Calculated properties

| Compound | Symmetry | Method | Remark | Net magnetic moment [μB per atom] |
|---|---|---|---|---|
| Sm2Co15Ga2 | R-3m | r²SCAN | 4f moments left out | 1.25 |